compound  system  theory  remark  total electron-impact ionization cross section at 70 eV [Å²]  total electron-impact ionization cross section at 100 eV [Å²]  total electron-impact ionization cross section at 200 eV [Å²]  total electron-impact ionization cross section at 500 eV [Å²]  total electron-impact ionization cross section at 1000 eV [Å²]
gaseous SiCl(NH2)3  name: triaminochlorosilane  binary-encounter-Bethe (BEB) theory on G0W0 levels//ωB97X-D3(BJ)  not checked against measurements  14.8  14.4  11.3  6.61  3.99
gaseous ZnHI  name: hydridoiodozinc  binary-encounter-Bethe (BEB) theory on G0W0 levels//ωB97X-D3(BJ)  not checked against measurements  8.88  8.37  6.58  4.04  2.55
gaseous Mg(SiH3)2  name: bis(silyl)magnesium  binary-encounter-Bethe (BEB) theory on G0W0 levels//ωB97X-D3(BJ)  not checked against measurements  13.2  11.8  8.40  4.52  2.65
gaseous TeCl(NEt2)  name: chloro(diethylamido)tellurium  binary-encounter-Bethe (BEB) theory on G0W0 levels//ωB97X-D3(BJ)  not checked against measurements  23.2  22.1  17.0  9.71  5.82